Pd3Ni7 [C2/m] / HSE03 / density of states within about 0.2 eV of the Fermi level: 0.350 states/eV per atom / spin polarisation near the Fermi level: -42.29 % / largest spin moment on one atom: 1.186 μB
Hf4GeSi [P4/mcc], (101) facet, 6.1 Å thick / HSE06 hybrid DFT / density of states within about 0.2 eV of the Fermi level: 0.507 states/eV per atom
NiAu2Zn3 [P4/mmm] / HSE06 hybrid DFT / density of states within about 0.2 eV of the Fermi level: 0.250 states/eV per atom
Sc4ZrNi5 [P4/mmm], (101) surface, 6.1 Å film / HSE06 hybrid DFT / density of states within about 0.2 eV of the Fermi level: 0.475 states/eV per atom
Ta5Mo4Pt [P4/mmm], (101) facet, 12.6 Å thick / r2SCAN meta-GGA (remark: doubtful: the cells may differ in a second way, such as a distortion that only some of them made, so their differences needn't come from the stated change) / density of states within about 0.2 eV of the Fermi level: 0.679 states/eV per atom
Mg2NiGa3, (010) slab, slab thickness of about 8 Å, indexed in the ordered cell, Mg atoms nearest the surface replaced with Li / DFT (PBEsol) (remark: doubtful) / density of states within about 0.2 eV of the Fermi level: 0.380 states/eV per atom
PtGaSi [P4/nmm], (101) surface, 10.1 Å film / DFT-LDA (remark: doubtful) / density of states within about 0.2 eV of the Fermi level: 0.467 states/eV per atom
Sc3GaO, (110) slab, slab thickness of about 13 Å, indexed in the ordered cell, Sc atoms nearest the surface replaced with In / HSE06 hybrid DFT / density of states within about 0.2 eV of the Fermi level: 0.356 states/eV per atom
BaCaAu2 [P4/mmm] / HSE06 hybrid DFT / density of states within about 0.2 eV of the Fermi level: 0.581 states/eV per atom / mean Fermi velocity: 5.895 10⁵ m/s
Ca2Pd6As3 [P-62m], (10-10) facet, 6.3 Å thick / HSE06 hybrid DFT / density of states within about 0.2 eV of the Fermi level: 0.506 states/eV per atom
Ti8Ta [I4/mmm], (100) facet, 8.7 Å thick / HSE06 hybrid DFT / density of states within about 0.2 eV of the Fermi level: 0.817 states/eV per atom
Z-phase NbCrN, (110) facet, 8.5 Å thick / HSE06 hybrid DFT / density of states within about 0.2 eV of the Fermi level: 0.277 states/eV per atom
Zr3Ru2Si4 [C2/m], (010) surface, 8.0 Å film / HSE12 / density of states within about 0.2 eV of the Fermi level: 0.371 states/eV per atom
LaCoPO [P4/nmm], (100) surface, 7.8 Å film / DFT (PBEsol) / density of states within about 0.2 eV of the Fermi level: 0.370 states/eV per atom / largest spin moment on one atom: 0.000 μB
Ag5Cu3 [C2/m], (100) facet, 4.5 Å thick / DFT-LDA (remark: doubtful) / density of states within about 0.2 eV of the Fermi level: 0.298 states/eV per atom
Ta4GeSi [P4/mcc], (101) surface, 7.9 Å film / DFT (PBEsol) / density of states within about 0.2 eV of the Fermi level: 0.822 states/eV per atom
Fe2Al [I4_1/amd], (001) facet, 11.2 Å thick / GAM / density of states within about 0.2 eV of the Fermi level: 0.677 states/eV per atom / spin polarisation near the Fermi level: -41.99 % / largest spin moment on one atom: 2.667 μB
MgSc2Hf [P4/mmm], (110) facet, 9.0 Å thick / MGGAC / density of states within about 0.2 eV of the Fermi level: 0.856 states/eV per atom
V2Mo2Al3 [R-3m], (0001) surface, 18.4 Å film / AM05 / density of states within about 0.2 eV of the Fermi level: 0.786 states/eV per atom
Ca2YGa6, (10-10) film, about 13 Å thick ({11-20} on the underlying hexagonal axes), with Cd for the outermost Ca / DFT (PBEsol) / density of states within about 0.2 eV of the Fermi level: 0.532 states/eV per atom
Sc4AsS3 [I4/mmm], (100) surface, 13.1 Å film / r²SCAN+D3(BJ)-ATM (remark: doubtful) / density of states within about 0.2 eV of the Fermi level: 0.552 states/eV per atom
TiTaPtAl3 [Amm2] / HSE06 hybrid DFT / density of states within about 0.2 eV of the Fermi level: 0.295 states/eV per atom
Ca5Zn4Ge [P4/mmm], (110) surface, 10.1 Å film / HSEsol / density of states within about 0.2 eV of the Fermi level: 0.551 states/eV per atom
Ba2RhNi2 [R-3m] / optB86b-vdW / density of states within about 0.2 eV of the Fermi level: 0.802 states/eV per atom